With r²SCAN, we obtain for a (110)-oriented surface of cubic CsPb26Se26Br in #225 a γ_surf of 0.29 J m⁻².
Calculations on a (011)-oriented surface of monoclinic GaNbO4 in #13 with r²SCAN yield a γ_surf of 1.09 J m⁻².